We ran r2SCAN+rVV10 on NaU3O8 in P-62m and found that its average volume per atom is 14.3 A^3/atom. When orthorhombic ordered Ba0.5Sr0.5I2 in Pca21 is calculated with HSEsol, the average volume per atom is 43.2 A^3/atom. When Mn4BeAl3 in P4/mmm is calculated with r²SCAN, the magnetic moment per atom is 0.00 μB/atom. We ran GGA-PBE on Ta2WB2 in P4/mbm and found that its average volume per atom is 12.3 A^3/atom. When Li3Mn(CN2)N in P4/nmm is calculated with r2SCAN+rVV10, the ρ is 2.67 g/cm3 and the cohesive energy Ec is 4.38 eV atom⁻¹. When MnPt2Be in I4/mmm is calculated with r²SCAN, the maximum local moment m_max is 3.87 Bohr magnetons, the net magnetization is 0.00 T, the abs((N_↑ − N_↓)/(N_↑ + N_↓)) at EF is 0.0 % and the energy of the lowest non-ferromagnetic order relative to the ferromagnetic state is -96.8 meV per magnetic atom. When rhombohedral TaHf3O4N3 in R3m is calculated with HSE, the magnetic moment per atom is 0.00 μB/atom. When Zr2Pt in Pnma (no spin) is calculated with r²SCAN, the ρ is 10.01 g/cm3, the cohesive energy Ec is 6.50 eV atom⁻¹ and the D(EF) is 0.772 per eV per atom.